First-principles data

hexagonal LaPt6Ge3Si (space group P-6m2, no. 187), Ni_Pt center (11-fold site), 1 in every 18 substituted | DFT-r2SCAN | D(E) averaged from about 0.4 eV below to about 0.4 eV above EF 0.386 states/eV per atom
monoclinic Ge5S6 (space group C2/m, no. 12) | DFT-r2SCAN | D(E) averaged from about 0.4 eV below to about 0.4 eV above EF 0.310 states/eV per atom